DFT results

Compound & Space group & Case & Theory & Calculated energy band gap [eV] \\
\hline
monoclinic MgPb$_{3}$S$_{3}$Se & Cm & - & Hartree-Fock & 5.91 \\
Ir2MnTe6 & - & (010) film, about 8 Å thick (on the ordered crystal's own axes) & HSE06 hybrid DFT & 0.00 \\
hexagonal Sc$_{2}$ZrO & P6$_{3}$/mmc & (10$\bar{1}$0) slab, film 13.6 angstroms in thickness & HSE06 hybrid DFT & 0.00 \\
orthorhombic CrGaSe$_{3}$ & Cmc2$_{1}$ & - & PBE0-1/3 & 2.24 \\
orthorhombic RbKS & Pnma & (001) slab, film 9.4 angstroms in thickness & N12-SX & 2.29 \\
monoclinic Pt$_{2}$Co$_{3}$Ni$_{2}$Al$_{7}$ & P2/m & - & HSE12 & 0.00 \\
triclinic ordered Hf$_{0.5}$Ti$_{0.5}$Nb$_{0.5}$Ta$_{0.5}$C$_{2}$ & P$\bar{1}$ & - & DFT-LDA & 0.00 \\
TiMoSi4 & C2/m & - & HSE03 & 0.00 \\